{"compound": "BaAuGa", "space_group": "P213", "system": "neutral missing gallium atom, Ga-rich", "method": "DFT-r2SCAN", "ΔEf [eV]": 2.10}
{"compound": "C2H4B2O2", "space_group": "C2/c", "system": "neutral missing boron atom, B-rich", "method": "r²SCAN+rVV10", "ΔEf [eV]": 1.15}
{"compound": "Y6TaO12", "space_group": "R-3", "system": "neutral missing oxygen atom, O-rich", "method": "DFT-r2SCAN", "ΔEf [eV]": -0.01}
{"compound": "Heusler Ni2TaAl", "system": "neutral missing nickel atom, Ni-rich", "method": "DFT-r2SCAN", "ΔEf [eV]": 1.23}
{"compound": "kesterite Cu2ZnSnSe4", "system": "neutral missing copper atom, Cu-rich", "method": "DFT-r2SCAN", "ΔEf [eV]": 0.25}
{"compound": "Tl2Hg5Te8", "space_group": "I-4m2", "system": "neutral missing mercury atom, Hg-rich", "method": "r²SCAN+rVV10", "ΔEf [eV]": 0.97}
{"compound": "Nb4VGe3", "space_group": "I4/mcm", "system": "neutral Nb vacancy, Nb-rich", "method": "DFT-r2SCAN", "ΔEf [eV]": 2.35}
{"compound": "ScPt2In7", "space_group": "I4/mmm", "system": "neutral missing indium atom, In-rich", "method": "DFT-r2SCAN", "ΔEf [eV]": 0.91}
{"compound": "K2AgTaTe4", "space_group": "Fddd", "system": "neutral missing tellurium atom, Te-rich", "method": "r²SCAN+rVV10", "ΔEf [eV]": 2.68}
{"compound": "Ac2Ge2Te", "space_group": "R-3m", "system": "neutral Te vacancy, Te-rich", "method": "r²SCAN+rVV10", "ΔEf [eV]": 4.38}
{"compound": "Bi2Sb2Te3", "space_group": "R-3m", "system": "neutral missing tellurium atom, Te-rich", "method": "r²SCAN+rVV10", "ΔEf [eV]": 1.77}
{"compound": "VMoC", "space_group": "P3m1", "system": "neutral missing carbon atom, C-rich", "method": "DFT-r2SCAN", "ΔEf [eV]": 2.20}